monolayer BiOCl stacked on monolayer PtSe2; r2SCAN+rVV10 with HSE06 band edges; CBM of the top layer relative to the bottom layer: -0.564 eV
monolayer MoSi2N4 stacked on monolayer GaSe; r2SCAN+rVV10 with HSE06 band edges; CBM of the top layer relative to the bottom layer: -0.247 eV
monolayer MoSeS stacked on monolayer PtSSe; r2SCAN+rVV10 with HSE06 band edges; CBM of the top layer relative to the bottom layer: -0.425 eV
monolayer WSeS stacked on monolayer PtTeSe; r2SCAN+rVV10 with HSE06 band edges; CBM of the top layer relative to the bottom layer: 0.515 eV
monolayer YOBr stacked on monolayer MoSTe; r2SCAN+rVV10 with HSE06 band edges; CBM of the top layer relative to the bottom layer: 1.07 eV
monolayer ZrSeS stacked on monolayer SnSe; r2SCAN+rVV10 with HSE06 band edges (remark: unreliable, as it has next to no gap); CBM of the top layer relative to the bottom layer: -1.25 eV
GaS on GeH; r2SCAN+rVV10 with HSE06 band edges; CBM of the top layer relative to the bottom layer: -0.359 eV
monolayer WTeS stacked on monolayer W0.75Mo0.25Te2; r2SCAN+rVV10 with HSE06 band edges; CBM of the top layer relative to the bottom layer: -0.692 eV
monolayer MoSi2N4 stacked on monolayer InSe; r2SCAN+rVV10 with HSE06 band edges; CBM of the top layer relative to the bottom layer: 0.472 eV
SnS on GeI2; r2SCAN+rVV10 with HSE06 band edges; CBM of the top layer relative to the bottom layer: 0.650 eV
monolayer GeSe stacked on monolayer SnS2; r2SCAN+rVV10 with HSE06 band edges (remark: unreliable, as it has next to no gap); CBM of the top layer relative to the bottom layer: 1.30 eV
monolayer InOBr stacked on monolayer W0.25Mo0.75Se2; r2SCAN+rVV10 with HSE06 band edges; CBM of the top layer relative to the bottom layer: -0.529 eV
monolayer MoS2 stacked on monolayer PdSe2; r2SCAN+rVV10 with HSE06 band edges; CBM of the top layer relative to the bottom layer: -0.409 eV
monolayer WSe2 stacked on monolayer CdI2; r2SCAN+rVV10 with HSE06 band edges; CBM of the top layer relative to the bottom layer: 0.0388 eV
monolayer W0.25Mo0.75S2 stacked on monolayer WSeS; r2SCAN+rVV10 with HSE06 band edges; CBM of the top layer relative to the bottom layer: -0.0732 eV
monolayer YOI stacked on monolayer HfNI; r2SCAN+rVV10 with HSE06 band edges; CBM of the top layer relative to the bottom layer: 1.44 eV
monolayer PtTe2 stacked on monolayer HgI2; r2SCAN+rVV10 with HSE06 band edges; CBM of the top layer relative to the bottom layer: -0.112 eV
PtSSe on WS2; r2SCAN+rVV10 with HSE06 band edges; CBM of the top layer relative to the bottom layer: -0.0959 eV
HfSeS on GaGeTe; r2SCAN+rVV10 with HSE06 band edges; CBM of the top layer relative to the bottom layer: -0.925 eV
monolayer WSTe stacked on monolayer GeBi2Te4; r2SCAN+rVV10 with HSE06 band edges (remark: unreliable, as it has next to no gap); CBM of the top layer relative to the bottom layer: 1.64 eV
WTe2 on PdSe2; r2SCAN+rVV10 with HSE06 band edges; CBM of the top layer relative to the bottom layer: 0.0300 eV
monolayer HfNCl stacked on monolayer GaSe; r2SCAN+rVV10 with HSE06 band edges; CBM of the top layer relative to the bottom layer: -0.752 eV
monolayer TeO2 stacked on monolayer ZrSe2; r2SCAN+rVV10 with HSE06 band edges; CBM of the top layer relative to the bottom layer: 1.95 eV
monolayer LaOBr stacked on monolayer HfSe3; r2SCAN+rVV10 with HSE06 band edges; CBM of the top layer relative to the bottom layer: 2.26 eV
monolayer HfS2 stacked on monolayer ZrSSe; r2SCAN+rVV10 with HSE06 band edges; CBM of the top layer relative to the bottom layer: 0.0821 eV
monolayer MoSeTe stacked on monolayer MoSSe; r2SCAN+rVV10 with HSE06 band edges; CBM of the top layer relative to the bottom layer: 0.197 eV
Mo0.25W0.75Se2 on PtTe2; r2SCAN+rVV10 with HSE06 band edges; CBM of the top layer relative to the bottom layer: 0.294 eV
HfSe2 on Mo0.25W0.75S2; r2SCAN+rVV10 with HSE06 band edges; CBM of the top layer relative to the bottom layer: -0.821 eV
monolayer W0.25Mo0.75S2 stacked on monolayer PtTeSe; r2SCAN+rVV10 with HSE06 band edges; CBM of the top layer relative to the bottom layer: 0.421 eV
AlOCl on PtO2; r2SCAN+rVV10 with HSE06 band edges; CBM of the top layer relative to the bottom layer: 3.46 eV
monolayer PbO stacked on monolayer PdS2; r2SCAN+rVV10 with HSE06 band edges; CBM of the top layer relative to the bottom layer: 2.00 eV
monolayer BiClTe stacked on monolayer GeS; r2SCAN+rVV10 with HSE06 band edges; CBM of the top layer relative to the bottom layer: -1.33 eV